Computed values

Formula & Space group & Case & Method & Remark & Result \\
\hline
tetragonal LaRh$_{2}$B$_{2}$N(100) surface & #139 & d$_{slab}$ = 5.8 Å & MS0 & - & DOS near E$_{F}$ (about ±0.2 eV) 0.332 states/eV per atom \\
ordered Rb$_{0.25}$K$_{0.75}$Na$_{0.5}$Li$_{0.5}$Te & Fmm2 & - & HSE06 & - & D$_{calc}$ 3.195 g/cm³; average nearest-neighbor distance 3.207 angstrom; lattice parameter along the a axis 9.983 angstrom; lattice parameter b 9.989 angstrom; cell parameter along the c axis 16.12 angstrom; avg. distance from K to its 9 NNs 3.683 angstrom \\
Nb2C & Pnma & (010) surface, 9.2 Å film & HSE06 & doubtful: it includes the strain energy of another functional's geometry & surface energy per unit area 3.37 J/m² \\
monoclinic In$_{2}$GaAl$_{2}$As$_{5}$(100) surface & #5 & d$_{slab}$ = 18.5 Å & optB88-vdW & doubtful: it includes the strain energy of another functional's geometry & surface energy per unit area 0.91 J/m² \\
tetragonal YScAgCu(110) surface & #99 & d$_{slab}$ = 4.8 Å & vdW-DF-cx & doubtful: it includes the strain energy of another functional's geometry & surface energy per unit area 1.46 J/m² \\
Zr3C2 & Immm & - & BEEF-vdW & - & computed band-gap energy 0.00 eV \\
orthorhombic TaRuSi(010) surface & #62 & d$_{slab}$ = 3.8 Å & PBEsol & - & DOS near E$_{F}$ (about ±0.2 eV) 0.804 states/eV per atom \\
monoclinic Pt$_{2}$AuAg$_{8}$(001) surface & #12 & d$_{slab}$ = 12.2 Å & optB88-vdW & - & work function 4.80 eV \\
PbCd3Se4 & Pm & As substituting for Se (site 1 of 4), 12.5% As & PBEsol & - & computed energy of the lowest unoccupied state relative to the highest occupied state 0.000 eV \\
orthorhombic CsKC$_{2}$(010) surface & #62 & d$_{slab}$ = 11.7 Å & PBEsol & doubtful: the cell isn't fully relaxed & computed E$_{g}$ (direct) 2.586 eV \\
monoclinic Li$_{3}$MgRh$_{4}$Zn$_{4}$ & #8 & - & PET-MAD-S 1.6 (machine-learned potential) & - & B$_{0}$ 106 GPa \\
PbBiO2Cl & P21/m & Ge substituting for Bi, 1 in 8 & HSE06 & - & ΔE$_{sub}$ 0.69 eV \\